Calculated properties

We ran r²SCAN+rVV10 on InAg3Sr2Sb4 (P-4m2) and found that its electronic density of states N(EF) with SO coupling is 0.20 per eV per atom. When Zn6AuAg2 (C2/m) is calculated with r2SCAN, the electronic density of states N(EF) with SO coupling is 0.29 per eV per atom.